Computed values

DFT (r2SCAN) predicts that NaPuO(PO4) [C2/c, no. 15] has a saturation magnetisation μ_0M_s of 0.40 T.
DFT (r2SCAN) gives YCrAl5 [P4/mmm, no. 123] a saturation magnetisation μ_0M_s of 0.26 T and a spin polarisation at the Fermi level of -26 %.
r2SCAN+U predicts that Co3Mn5O16 [Cm, no. 8] has a saturation magnetisation μ_0M_s of 0.099 T.
r2SCAN+rVV10 gives Ba6PSe4 [Cmcm, no. 63] a saturation magnetisation μ_0M_s of 0.027 T and a spin polarisation at the Fermi level of 39 %.
DFT (r2SCAN) predicts that Ni2Ru [C2/m, no. 12] has a saturation magnetisation μ_0M_s of 0.43 T and a spin polarisation at the Fermi level of -31 %.
DFT (r2SCAN) gives TiMn4Al3 [P4/mmm, no. 123] a saturation magnetisation μ_0M_s of 1.14 T and a spin polarisation at the Fermi level of -20 %.
DFT (r2SCAN) gives Mo13Mn3 [Amm2, no. 38] a saturation magnetisation μ_0M_s of 0.091 T and a spin polarisation at the Fermi level of 9 %.
r2SCAN+U+rVV10 gives Al2CrCl8 [Pca21] a saturation magnetisation μ_0M_s of 0.17 T.
DFT (r2SCAN) predicts that CoRh3As4 [Pm, no. 6] has a saturation magnetisation μ_0M_s of 0.11 T and a spin polarisation at the Fermi level of 29 %.
DFT (r2SCAN) predicts that Nb4Co2C [Fd-3m, no. 227] has a saturation magnetisation μ_0M_s of 0.42 T and a spin polarisation at the Fermi level of -40 %.
DFT (r2SCAN) predicts that Sc2FeRu3 [R-3m, no. 166] has a saturation magnetisation μ_0M_s of 0.26 T and a spin polarisation at the Fermi level of -23 %.
r2SCAN+rVV10 predicts that Rb2Y2PaSe6 [C2/m, no. 12] has a saturation magnetisation μ_0M_s of 0.032 T.